Fe4Zn3 (I4/mmm), (001) facet, 10.0 Å thick by WC → density of states within about 0.2 eV of the Fermi level 0.770 states/eV per atom, spin polarisation near the Fermi level 9.97 %, largest spin moment on one atom 2.212 μB
Hf2Si2TaZr (Fmm2) by DFT-PBEsol → density of states within about 0.2 eV of the Fermi level 0.412 states/eV per atom, shear modulus (Hill average) 113.1 GPa, Young's modulus (Hill average) 275.4 GPa, Poisson's ratio (Hill average) 0.218, longitudinal speed of sound in a polycrystal 5.398 km/s, transverse speed of sound in a polycrystal 3.242 km/s
CeRh2Sn2 (P4/nmm), (100) facet, 8.8 Å thick by DFT-PBEsol → density of states within about 0.2 eV of the Fermi level 1.438 states/eV per atom, spin polarisation near the Fermi level 19.27 %, largest spin moment on one atom 0.185 μB
LaSTe2 (Cmcm), ultrathin sheet, layer number N = 1 by rVV10 → density of states within about 0.2 eV of the Fermi level 0.185 states/eV per atom
Al6Sc2Zr (P6/mmm) by optB86b-vdW → density of states within about 0.2 eV of the Fermi level 0.337 states/eV per atom
NiPd2 (Immm), (010) facet, 9.2 Å thick by DFT-HSE06 → density of states within about 0.2 eV of the Fermi level 0.374 states/eV per atom, spin polarisation near the Fermi level -37.75 %
IrMo (P4/mmm), (110) facet, 7.7 Å thick by r2SCAN+SOC → density of states within about 0.2 eV of the Fermi level 0.940 states/eV per atom
Rh3W2Zn (P4/mmm), (110) facet, 7.8 Å thick by DFT-HSE06 → density of states within about 0.2 eV of the Fermi level 0.520 states/eV per atom
HfPt3Pd4 (Immm), (010) surface, 9.9 Å film by DFT-HSE06 → density of states within about 0.2 eV of the Fermi level 0.419 states/eV per atom
WInO4 (P21/c), (001) surface, 8.0 Å film by MS1 → density of states within about 0.2 eV of the Fermi level 0.233 states/eV per atom
AuTi2 (I4/mmm) by DFT-r2SCAN → density of states within about 0.2 eV of the Fermi level 0.428 states/eV per atom, mean Fermi velocity 4.258 10⁵ m/s
AuBiPd2, (110) slab, about 9 Å thick, with copper in place of the outermost gold by DFT-r2SCAN (remark: doubtful) → density of states within about 0.2 eV of the Fermi level 0.458 states/eV per atom